Simulation summary

| Crystal | Space group | Functional | Result |
|---|---|---|---|
| BaSr6Mg2 | C2/m | DFT-r2SCAN | C46 -0.7 GPa |
| SrCrF4 | I4/mcm | r²SCAN+U | linear pressure coefficient of Eg 10.1 meV/GPa; theoretical volume deformation potential of the band gap aV -0.72 eV; theoretical hydrostatic deformation potential of the lowest direct gap (dE/d ln V) 0.20 eV; log-log slope of magnetic moment versus volume 0.03; bulk modulus (K) 71.3 GPa |
| Mo6Ni3IrN2 | P21 | DFT-r2SCAN | average QTAIM charge of Mo 0.87 e; average QTAIM charge of Ni -0.35 e; average QTAIM charge of Ir -1.14 e; average QTAIM charge of N -1.52 e |
| Ag2GeP2 | I-42d | DFT-r2SCAN | lightness (L*) 74; colour parameter a* -3; color parameter b* -1; metric chroma C*ab 4 |